Calculations on a Ga atom (bonded to 4 O; 3.49 Å from the defect) at interstitial H (charge -1; as H on metal; nearest metals Zn at 1.7 Å, In at 1.9 Å, Zn at 3.0 Å, Ga at 3.3 Å and Ga at 3.5 Å) in low-density a-InGaZnO4 (ρ = 5.53 g/cm³) with HSE06 on r2SCAN geometries (remark: such values missed their lab check; a learned potential made the glass; usually not the lowest form at this charge) yield a quadrupole coupling C_Q of ⁷¹Ga of 25.0 MHz.